PBEsol gives a trigonal GaZn2Au2Sc(11-20) slab in P-3m1, #164 (d_slab = 4.5 Å) a surface energy of 1.1 J/m². r2SCAN gives a tetragonal InFrO2(110) slab in I-42d, #122 (d_slab = 6.7 Å) a surface energy of 0.7 J/m². PBEsol gives the (110) surface of Ni2P2O7 in C2/m (9.9 Å film) (remark: not the ground state) a surface energy of 0.5 J/m². r2SCAN gives a tetragonal NiNb(110) slab in P4/mmm, #123 (d_slab = 5.7 Å) a surface energy of 2.3 J/m². HSE06 gives a rhombohedral Bi2SbTe(11-20) slab in R-3m, #166 (d_slab = 6.9 Å) (remark: doubtful: it includes the strain energy of another functional's geometry) a surface energy of 0.4 J/m². optB86b-vdW predicts that a triclinic IrRu5Nb4(100) slab in P-1, #2 (d_slab = 8.9 Å) (remark: doubtful: it includes the strain energy of another functional's geometry) has a surface energy of 2.7 J/m². MACE-MPA-0 (machine-learned potential) predicts that a monoclinic K2TeBr4I2(001) slab in C2/m, #12 (d_slab = 6.4 Å) has a surface energy of 0.0 J/m². HSE06 predicts that a hexagonal Ti2CSb(10-10) slab in P63/mmc, #194 (d_slab = 5.6 Å) (remark: doubtful: it includes the strain energy of another functional's geometry) has a surface energy of 2.3 J/m². PET-MAD-S 1.6+D3(BJ) (machine-learned potential) gives a trigonal ScRbGeBr6(11-20) slab in P312, #149 (d_slab = 3.5 Å) a surface energy of 0.2 J/m². HSE06 predicts that a cubic AlCoTaLi(110) slab in F-43m, #216 (d_slab = 12.5 Å) (remark: doubtful: it includes the strain energy of another functional's geometry) has a surface energy of 2.4 J/m². SevenNet-0 (machine-learned potential) predicts that the (010) surface of WInO4 in Cmmm (10.5 Å film) has a surface energy of 0.4 J/m². PET-OMat-S (machine-learned potential) predicts that a tetragonal In2CuAu6(001) slab in P42/mnm, #136 (d_slab = 8.0 Å) has a surface energy of 0.8 J/m². r2SCAN+rVV10 gives a trigonal AlNiPdHf(11-20) slab in P-3m1, #164 (d_slab = 10.4 Å) a surface energy of 2.3 J/m². MS-PBEl predicts that a Heusler InNi2Zr(110) slab in Fm-3m, #225 (d_slab = 6.6 Å) (remark: doubtful: it includes the strain energy of another functional's geometry) has a surface energy of 1.6 J/m². HSE06 predicts that a tetragonal PdRh5(110) slab in P4/mmm, #123 (d_slab = 5.7 Å) (remark: doubtful: it includes the strain energy of another functional's geometry) has a surface energy of 2.4 J/m². HISS predicts that a L12 AlPt3(311) slab (d_slab = 7.0 Å) (remark: doubtful: it includes the strain energy of another functional's geometry) has a surface energy of 2.1 J/m². r2SCAN predicts that a rhombohedral PtSrBaGe(11-20) slab in R3m, #160 (d_slab = 4.4 Å) has a surface energy of 0.6 J/m². r2SCAN gives a tetragonal PtCs2F4Cl2(100) slab in I4/mmm, #139 (d_slab = 13.9 Å) a surface energy of 0.2 J/m². WC gives the (010) surface of Cu2V2O7 in Fdd2 (10.2 Å film) (remark: not the ground state; doubtful: it includes the strain energy of another functional's geometry) a surface energy of 0.5 J/m². PBEsol predicts that an orthorhombic KO(110) slab in Cmce, #64 (d_slab = 4.8 Å) has a surface energy of 0.3 J/m². LDA gives a trigonal Zr6CN2(10-10) slab in P-31m, #162 (d_slab = 19.6 Å) (remark: doubtful: it includes the strain energy of another functional's geometry) a surface energy of 2.2 J/m². PET-MAD-S 1.6 (machine-learned potential) gives a tetragonal Cd2GeSe4(101) slab in I-42m, #121 (d_slab = 5.2 Å) a surface energy of 0.3 J/m². rigid-ion Morse (force field) predicts that a tetragonal ZnMg5O6(110) slab in P-4m2, #115 (d_slab = 7.9 Å) has a surface energy of 0.8 J/m². HSE06 gives a rhombohedral ordered BaSe0.5Te0.5(11-20) slab in R-3m, #166 (d_slab = 19.0 Å) a surface energy of 0.6 J/m². PET-OMat-S (machine-learned potential) gives the (100) surface of AgCu6 in Immm (5.3 Å film) a surface energy of 1.5 J/m². HISS+SOC predicts that an orthorhombic YSO(110) slab in Cmce, #64 (d_slab = 10.2 Å) (remark: doubtful: it includes the strain energy of another functional's geometry) has a surface energy of 1.2 J/m². r2SCAN gives an orthorhombic Ag2H2F5(010) slab in Immm, #71 (d_slab = 9.6 Å) a surface energy of 0.2 J/m². PET-OMat-S (machine-learned potential) predicts that a tetragonal Ru2YGe2(100) slab in I4/mmm, #139 (d_slab = 6.3 Å) has a surface energy of 1.9 J/m². PBEsol gives the (001) surface of K2NiF4-type Ca2SiO4 in I4/mmm (5.8 Å film) a surface energy of 0.8 J/m². LDA predicts that an orthorhombic Sc3Se(001) slab in Cmcm, #63 (d_slab = 16.9 Å) (remark: doubtful: it includes the strain energy of another functional's geometry) has a surface energy of 1.6 J/m². HISS gives a PtSn4-type Sn4Ir(010) slab (d_slab = 23.0 Å) (remark: doubtful: it includes the strain energy of another functional's geometry) a surface energy of 0.8 J/m². r2SCAN+SOC predicts that a rhombohedral WRbCl6(11-20) slab in R-3m, #166 (d_slab = 4.7 Å) (remark: doubtful: it includes the strain energy of another functional's geometry) has a surface energy of 0.1 J/m².